Computed values

Hf1 O4 Si1 (P2_1/c) | PBE0@PBE | theoretical lowest direct band-gap energy E_dir 5.792 eV
Mo1 Re1 Se4 (P-6m2), pressurized to 1.5 GPa | optB88-vdW | average DOS within approximately ±0.2 eV of the Fermi level 0.519 states/eV per atom
O6 Sr1 Ti3 (P4/mmm) | r2SCAN | magnetization M 0.2 Bohr magnetons per atom
Ge1 O4 Si1 (P-42_1m), same cell size and shape as SnSiO4 | PBE | min. optical phonon freq. at Γ (imag. as negative) 82.33 1/cm
Ba1 O3 Sn1 (Imma), same cell size and shape as SrSnO3 | PBEsol (remark: doubtful) | directional harmonic mean hole mass ⟨1/m_h*⟩⁻¹ 0.933 mₑ
vacancy-ordered double perovskite Cs2HfI6 | PBE | theoretical lowest direct band-gap energy E_dir 2.243 eV
BaSrRu2O6 (Imm2), -1% biaxial strain in the (001) plane | LDA | lattice parameter a 5.453 Å | lattice constant b 7.705 Å | unit-cell parameter c 5.597 Å | ρ 7.388 g cm⁻³ | mean nearest-neighbor separation 2.069 Å | shortest Ru–X distance (X in the first shell) 1.935 Å
wurtzite ZnTe (P6_3mc) | Stillinger-Weber (force field) | min. optical phonon freq. at Γ (imag. as negative) 58.59 1/cm
Br1 Cs2 F6 Te1 (Fm-3m) | PBEsol | volume per atom 25 Å3/atom
Ba2TiSnO6 (Pmm2) | PBE (remark: doubtful) | directional harmonic mean hole mass ⟨1/m_h*⟩⁻¹ 1.125 mₑ
C1 Cu1 Fe1 (Fdd2) | PBE | largest local magnetic moment (spin contribution) 0.000 μB
Ag1 Al2 Cu1 (Cm) | LAK | theoretical bandgap 0.0 eV
Co4 Fe3 Ni5 (Pmm2), strained +1.8% in shear between [001] and [010] | PBEsol | magnetization M 1.4 Bohr magnetons per atom
CuPt-ordered Ga2PAs, +1.5% (11-20) biaxial strain | PBE | theoretical lowest direct band-gap energy E_dir 0.399 eV [measured: GaP0.5As0.5 (alloy, F-43m): smallest direct gap 2.04 eV (polycrystal, 1e+17 carriers per cm³, 300 K, electroreflectance)]
O6 Si2 Ti1 (C2), same cell size and shape as SnSi2O6 | PBE | theoretical lowest direct band-gap energy E_dir 4.224 eV
As1 Cl4 N2 P1 (Cm) | LDA | electron effective mass 3.01 mₑ
Ag1 Ru1 (R-3m) | LDA (remark: doubtful) | formation energy 0.6 eV atom⁻¹
Br1 H5 Pb2 Rb2 (P4/mmm) | PET-MAD-S 1.6 (machine-learned potential) | formation energy -0.2 eV atom⁻¹
Ba3 Bi1 Ca3 In1 O2 (P-4m2) | SevenNet-0 (machine-learned potential) (remark: without LO-TO splitting) | highest phonon wavenumber at q = 0 (without LO–TO splitting) 320 1/cm
S3 Se1 Zn4 (P-43m) | r2SCAN | ρ 4.460 g cm⁻³ | mean nearest-neighbor separation 2.354 Å | lattice parameter a 5.458 Å | Zn-site bond length averaged over the 4 nearest neighbours 2.364 Å
Pt1 S2 (Pa-3) | LDA | average DOS within approximately ±0.4 eV of the Fermi level 0.611 states/eV per atom | ΔE relative to P63mc 185.8 meV per atom | polycrystalline shear modulus in the Voigt-Reuss-Hill approximation 46.49 GPa | isotropic Young's modulus in the Voigt–Reuss–Hill (VRH) scheme 127.2 GPa
Al2 Ga1 O6 Sc1 (P-3m1) | HSE06 | theoretical bandgap 4.9 eV
B2 CoFe (Pm-3m), pressurized to 7.5 GPa | PBE+D2 | average DOS within approximately ±0.2 eV of the Fermi level 0.681 states/eV per atom | spin polarization near E_F -59.51 % | largest local magnetic moment (spin contribution) 2.762 μB [measured: CoFe (Pm-3m) at ambient pressure: ordered moment 2.8 μB (for Fe, ordered alloy, approximate, neutron diffraction and magnetization)]
Li1 Sb1 Se2 (Cm) | PBE | min. optical phonon freq. at Γ (imag. as negative) 35.05 1/cm